DFT results

When electrons in rhombohedral Bi2Ba3Te2S4 in R-3m, No. 166 is calculated with HSE06 + SOC, the highest power factor over relaxation time (300 K) is 2.4 ×10¹⁰ W/(m K² s), the highest power factor over relaxation time (600 K) is 4.5 ×10¹⁰ W/(m K² s) and the highest power factor over relaxation time (900 K) is 7.9 ×10¹⁰ W/(m K² s).
When holes in orthorhombic HfZnSr2S5 in Cmc21, No. 36 is calculated with HSE06 + SOC, the highest power factor over relaxation time (with a coefficient of at least 100 microvolt per K, 300 K) is 6.2 ×10¹⁰ W/(m K² s).
We ran r2SCAN on olivine-type InLiSiO4 (T = 300 K) and found that its four phonon percent of heat carrying phonons scattering is 9.
We ran r2SCAN on cubic perovskite OsBaO3 and found that its Curie Weiss temperature is 127 K.
When orthorhombic Ir2RhYB2 in Cmmm, No. 65 is calculated with r2SCAN, the lowest plasmon is 19.72 eV and the width of hyperbolic range is 0.00 eV.
We ran r2SCAN on a neutral Si vacancy in Lu2SiO5 in P21/c (Si-rich) and found that its formation energy is 12.57 eV.
When monoclinic Rh3Ni2 in C2/m, No. 12 is calculated with r2SCAN + SOC, the magnetic anisotropy energy is 0.020 meV per magnetic atom.
When rhombohedral Al4CdP4Se in R3m, No. 160 is calculated with HSE06 + SOC, the undoped conductivity over relaxation time (900 K) is 1e-05 ×10¹⁸ per Ω m s.
We ran r2SCAN with HSE06 band edges on W on Ta's site in SrLaMgTaO6 in Pc and found that its transition level above valence band (+1/0) is 4.16 eV, its transition level below conduction band (+1/0) is 1.64 eV, its transition level above valence band (0/-1) is 4.64 eV, its transition level below conduction band (0/-1) is 1.16 eV, its transition level above valence band (-1/-2) is 5.07 eV and its transition level below conduction band (-1/-2) is 0.73 eV.
When orthorhombic CuPt2NiSc2 in Ibam, No. 72 is calculated with r2SCAN, the field gradient Vzz (Pt) is -17.9 ×10²¹ V/m² and the field gradient's asymmetry (Pt) is 0.13.
We ran r2SCAN with HSE06 band edges on Nb replacing Zr (Nb_Zr) in tetragonal ZrGeO4 (zirconium orthogermanate) in I41/a, No. 88 (at the allowed chemical potentials that minimize its formation energy) and found that its formation energy with Fermi level at valence band top (charge +1) is -2.83 eV, its formation energy with Fermi level at valence band top (charge 0) is 0.86 eV and its formation energy with Fermi level at valence band top (charge -1) is 5.99 eV.
We ran HSE06 + SOC on Ge2SeS in Pmc21 and found that its undoped Seebeck coefficient (a, 900 K) is 54 μV/K.